Computed values

La4InSi3 (Pmm2) by r²SCAN → relative change in magnetic moment per unit volumetric strain, (dM/M)/(dV/V) 0.16, inverse volume compressibility 63.5 GPa
cubic perovskite BaVO₃ by r²SCAN+U → relative change in magnetic moment per unit volumetric strain, (dM/M)/(dV/V) 1.06, inverse volume compressibility 184 GPa
Sc₅NiIn₄ (P4/mmm, No. 123) by r²SCAN → relative change in magnetic moment per unit volumetric strain, (dM/M)/(dV/V) 0.58, inverse volume compressibility 77.8 GPa
Mn₃Ni₂ (P4/mmm, No. 123) by r²SCAN → relative change in magnetic moment per unit volumetric strain, (dM/M)/(dV/V) 0.47, inverse volume compressibility 128 GPa